First-principles data

* SrMg2Lu (space group P4/mmm): DFT-HSE06 (remark: doubtful) ⟨v_F⟩ 4.395 10⁵ m/s
* Co2LiSn (space group Fm-3m): HSE12s ⟨v_F⟩ 7.554 10⁵ m/s, Poisson's ratio ν_H in the Hill approximation 0.239, longitudinal sound speed in the polycrystalline material 5.639 km s⁻¹, speed of sound (shear waves, polycrystal) 3.301 km s⁻¹, Debye temperature from elastic constants 470.3 K
* In2PtAg (space group P4/mmm): optB88-vdW (remark: doubtful) ⟨v_F⟩ 8.676 10⁵ m/s
* Au3Li (space group P4/mmm): BEEF-vdW (remark: doubtful) ⟨v_F⟩ 10.04 10⁵ m/s
* B2 ScZn: DFT-HSE06 (remark: doubtful) ⟨v_F⟩ 5.689 10⁵ m/s
* L10 AuCu (space group P4/mmm): GW (G0W0 from PBE) (remark: doubtful) ⟨v_F⟩ 10.36 10⁵ m/s
* Al3Ge (space group Pm-3m): DFT-r2SCAN (remark: doubtful) ⟨v_F⟩ 10.55 10⁵ m/s
* HfPd (space group P4/nmm): DFT-HSE06 (remark: doubtful) ⟨v_F⟩ 3.163 10⁵ m/s
* Ir3Au (space group Cmmm), at the lattice parameters of Pt3Au: DFT-HSE06 (remark: doubtful) ⟨v_F⟩ 4.199 10⁵ m/s
* TaGe (space group Cmcm): r2SCAN+SOC (remark: doubtful) ⟨v_F⟩ 3.606 10⁵ m/s
* Nb3Pd (space group P4/mmm): DFT-PBEsol ⟨v_F⟩ 3.722 10⁵ m/s, Drude plasma energy ħω_p averaged over directions 5.583 eV, bare in-plane plasma frequency ω_p,ab 5.622 eV, unscreened plasma frequency along c 5.505 eV, directionally averaged resistivity–mean free path product 7.878 10⁻¹⁶ Ω m², in-plane ρ_0 × λ (⊥ c) 7.893 10⁻¹⁶ Ω m²
* MgSc2Ir (space group P4/mmm), at the lattice parameters of MgSc2Ni: DFT-HSE06 (remark: doubtful) ⟨v_F⟩ 4.403 10⁵ m/s